cubic BN (space group F-43m, no. 216), molybdenum substitutional on boron; r²SCAN (remark: the spin is unsure); Mo local moment for q = 0 (PAW sphere): 0.85 Bohr magnetons
Cu adatom on free-standing 1H-WSe2 monolayer with a WSe_3 vacancy cut from the upper face, one W removed with three of its Se neighbours; rev-vdW-DF2 on r²SCAN+rVV10 geometries (remark: not checked against measurements; leaving the opening costs more; this method shows no barrier at that structure); crossing barrier from the lower face to the upper face, with the landed adatom as initial state: -0.01 eV
InGaZnO4 quenched into the amorphous state at 270 K ps⁻¹, Ga atom (bonded to 4 O at 1.84 to 1.85 Å) (the higher in coupling of 2 such), melt-quench model no. 6, without defects; LAK on r²SCAN geometries (remark: such values missed their lab check; a learned potential made the glass); ⁷¹Ga quadrupole coupling C_Q (eQV_zz/h): 18.8 MHz
elementary step Al(CH3)Cl2* → Al(CH3)Cl* + Cl* at the Al/Ni-terminated (110) surface of NiAl; harmonic transition-state theory on rev-vdW-DF2 (remark: this method missed its lab check on barriers); log10(k1/s⁻¹), forward step, T = 200 °C: 8.9; log10(k1/s⁻¹), forward step, T = 300 °C: 9.6; log10(k1/s⁻¹), forward step, T = 400 °C: 10.1; common logarithm of the rate constant of the back reaction in s⁻¹ per site, at 300 °C and unit coverages: 11.4; log10 γ at 300 °C, γ = reaction probability per gas-surface collision: 0.0
Ni_2/CH3–Si(111) (one CH3 on each top-layer Si atom), lowest-energy non-flat-lying structure; r²SCAN+rVV10 (remark: may include a change of the surface itself; an atom lies within the surface); shortest Ni-Ni internuclear distance in the cluster: 2.48 Å; minimum distance to surface H atoms: 1.79 Å; net spin magnetisation of the cluster by Hirshfeld partitioning: 0.0 Bohr magnetons; cluster–support adhesion energy, E_adh (gas-phase cluster fixed in the adsorbed geometry as reference, positive for binding): 4.85 eV
clean Ru(0001) surface, reaction Hf(OtBu)4 → C16H35HfO4* + H* (by C-H scission; Hf(OtBu)4 = tetrakis(tert-butoxo)hafnium) at a full inhibitor layer of acetylacetone (enol) (bound by Hacac → C5H7O2* + ½ H2; 2.5 per nm²), cell footprint 1.57 nm², gas pressure set to 10 Pa; transition-state theory on rev-vdW-DF2//r²SCAN+rVV10 (remark: not checked against measurements; assumes that the H is carried off; the inhibitors move aside, over an unknown barrier; with estimated vibrations); log10 of the net rate per site in s⁻¹ at 150 °C, for this reaction in the absence of competing ones: -17.0; log10 of the net rate per site in s⁻¹ at 250 °C, for this reaction in the absence of competing ones: -14.9; log10 of the net rate per site in s⁻¹ at 350 °C, for this reaction in the absence of competing ones: -13.4
amorphous InZnO_x (In/Zn = 1/1), O atom (bonded to 1 In and 3 Zn at 1.95 to 2.11 Å), melt-quench model no. 3, without defects; r²SCAN with semicore states (remark: such values missed their lab check; a learned potential made the glass); C_Q (e²qQ/h) of ¹⁷O: 2.87 MHz
TiN(111) + 1 ML O (next-layer N sites) + 1/3 ML H (on O), reaction OH* + H2 → H* + H2O, cell footprint 0.93 nm², gas pressure set to 10 Pa; transition-state theory on r²SCAN+rVV10 (remark: this method missed its lab check on barriers); log10 of the net rate per site in s⁻¹ at 150 °C, for this reaction in the absence of competing ones: -28.7; log10 of the net rate per site in s⁻¹ at 250 °C, for this reaction in the absence of competing ones: -22.6; log10 of the net rate per site in s⁻¹ at 350 °C, for this reaction in the absence of competing ones: -18.6; log10 of the net rate per site in s⁻¹ at 450 °C, for this reaction in the absence of competing ones: -15.6